* intermetallic Pt₂Al₃ (space group #164), Pt monovacancy: r2SCAN meta-GGA (remark: not checked against measurements) migration volume in the basal plane 4.9 Å^3, harmonic TST attempt frequency (Vineyard) for basal-plane hops 3.5 THz, unstable-mode frequency (magnitude) at the saddle point for a jump in the ab plane 1.8 THz
* gaseous Ti(OMe), name: methoxotitanium: ωB97X-D3(BJ) (remark: a ground state's spin is unsure) zero-point vibrational energy 1.107 eV, lowest vibrational frequency in the harmonic approximation 21 cm-1, maximum harmonic wavenumber ν̃_max 3070 cm-1
* Ru (0001), bare, reaction [C5H7O2]* + Ru(C6H6)(chd) → [C5H7O2]Ru(C6H6)* + chd (Ru(C6H6)(chd) = (benzene)(1,3-cyclohexadiene)ruthenium) at a full inhibitor layer of acetylacetone (enol) (bound by Hacac → C5H7O2* + ½ H2; 2.5 per nm²), 1.57 nm² periodic slab model: r²SCAN+rVV10 (remark: not checked against measurements; from a constrained structure, not a true saddle) TS energy relative to separated reactants 2.24 eV, energy barrier with respect to the adsorbed state 3.12 eV
* β-Si3N4(0001) with 6.0 NH2 and 6.0 NH per nm², band of the N-Si stretch of SiH3 bonded to N (mixed with the Si-N stretch of NH bonded to two Si; one mode per cell) at the reacting site after the step N-H* + SiH3(NiPr2) → N-SiH3* + HNiPr2, 1.5 nm² cell: DFT (PBEsol) (remark: such values missed their lab check in r2SCAN+rVV10; the product may have lower forms) ω_harm 929 cm-1
* clean Si₀.₅Ge₀.₅(100)-p(2×2) with buckled dimers, reaction PH3 → PH2* + H*, 1.22 nm² periodic slab model: optB88-vdW//r²SCAN+rVV10 (remark: not checked against measurements; one random arrangement of the alloy) energy change of reaction from isolated reactants to adsorbed products -1.39 eV
* gas-phase reaction SnH3(SiH3) → SnH3 + SiH3: a collision-limit estimate on CCSD(T)//PBE0-D3(BJ) (remark: not checked against measurements) log10(k∞,max/s⁻¹) at 200 °C -12.8, log10(k∞,max/s⁻¹) at 300 °C -7.5, log10(k∞,max/s⁻¹) at 400 °C -3.8
* substitutional Cu on the Al site at the Σ5 (310)[001] symmetric tilt grain boundary in L1₂-ordered Al₃Sc, X_Al substitutional at the GB, distance to GB plane 2.5 Å, one X atom per 1.06 nm²: r2SCAN meta-GGA (remark: not checked against measurements) impurity segregation energy with respect to a substitutional lattice site in bulk Al₃Sc (negative if bound) -0.29 eV
* substitutional Ge_(1−x)N_x (Fd-3m, x = 3.12%, [N] = 1.4×10²¹ cm⁻³), neutral dopants in a periodic supercell, undoped r2SCAN lattice parameters, without SOC, CBM taken at L: HSE06 on r²SCAN geometries (remark: not checked against measurements; its carriers are neither clearly free nor bound; the conduction band edge is ill-defined) change in energy on doping of the lowest level arising from the conduction band edge splitting -1.036 eV, spectral weight of the lowest level of the split conduction band edge 17 %, energy of the second-lowest split conduction-band-edge level in the doped crystal relative to the undoped edge -0.094 eV, spectral weight of the second-lowest sublevel of the split CBM 68 %